interstitial B near the interface of SiO2 on Si(001) (model 2) (0.6 Å into the Si from interface 1, bonded to 2 O + 1 Si at charge +1, bonded to 2 O + 1 Si at charge -1) was studied in TASK (remark: one site in one model; shallow levels aren't counted; includes a wider rearrangement of the stack), where its stable charge state at the Si VBM equals 1 e and its equilibrium charge state at E_F = E_C in Si equals 0.00 e.